Simulation summary

At the DFT (PBEsol) level, Mn2Fe5Zn in I4/mmm (remark: doubtful; without LO-TO splitting) shows a highest phonon wavenumber at q = 0 (without LO–TO splitting) of 303 cm^-1.
According to PET-MAD-S 1.6+D3(BJ) (machine-learned potential), AsCl3 in R-3 (at 6 GPa) (remark: without LO-TO splitting) has a highest phonon wavenumber at q = 0 (without LO–TO splitting) of 386 cm^-1.